Computed values

crystal & symmetry & theory & remark & result \\
\hline
ordered Ga0.2Al0.8N & I-4 & DFT (r2SCAN) & - & directional harmonic mean hole mass ⟨1/mh*⟩⁻¹ 0.643 m0 \\
Ba2SrO3 & Cmcm & r²SCAN+D3(BJ) & doubtful & directional harmonic mean hole mass ⟨1/mh*⟩⁻¹ 0.888 m0 \\
ordered AgAlS1.5Se0.5 & C2 & MGGAC & doubtful & directional harmonic mean hole mass ⟨1/mh*⟩⁻¹ 1.284 m0 \\
Rb3AlGa2O6 & C2/m & hybrid DFT (HSE06) & doubtful & directional harmonic mean hole mass ⟨1/mh*⟩⁻¹ 1.411 m0 \\
ordered Mg0.125Cd0.875S0.125Se0.875 & P3m1 & DFT (PBEsol) & - & directional harmonic mean hole mass ⟨1/mh*⟩⁻¹ 0.252 m0 \\
AsSCl & P2_1/m & rVV10 & - & directional harmonic mean hole mass ⟨1/mh*⟩⁻¹ 1.389 m0; Voigt–Reuss–Hill shear modulus 11.64 GPa; Young's modulus E in the Hill approximation 30.39 GPa; νH 0.305 \\
Sn2PbSiO8 & Cmmm & DFT-LDA & - & directional harmonic mean hole mass ⟨1/mh*⟩⁻¹ 1.562 m0 \\
ordered LiIn0.5Ga0.5Te2 & I-4 & DFT (PBEsol) & - & directional harmonic mean hole mass ⟨1/mh*⟩⁻¹ 0.362 m0; Voigt–Reuss–Hill shear modulus 11.35 GPa; Young's modulus E in the Hill approximation 29.95 GPa; C11 36.68 GPa; C12 19.91 GPa; C13 24.12 GPa \\